* Ge3Sn (R3m): LDA density ρ 5.588 g/cc, average nearest-neighbour interatomic distance 2.486 Å, unit-cell parameter a 4.133 Å, c 20.28 Å, avg. NN distance at the Sn site (4 neighbors) 2.581 Å
* MgZnSe2 (P3m1): GGA-PBE density ρ 4.068 g/cc, average nearest-neighbour interatomic distance 2.513 Å, unit-cell parameter a 4.146 Å, c 6.788 Å, minimum pair distance r_min around Zn sites 2.486 Å
* In3GaSbAs3 (Pmm2): GGA-PBEsol density ρ 5.579 g/cc, average nearest-neighbour interatomic distance 2.610 Å, unit-cell parameter a 4.305 Å, b-axis lattice constant 4.312 Å, c 12.20 Å, avg. NN distance at the Sb site (4 neighbors) 2.770 Å
* In3SbSe3Te3 (Pm): PBE+D3(BJ) density ρ 6.484 g/cc, average nearest-neighbour interatomic distance 2.801 Å, unit-cell parameter a 7.119 Å, b-axis lattice constant 4.143 Å, c 9.742 Å, β (conventional cell) 104.5 degrees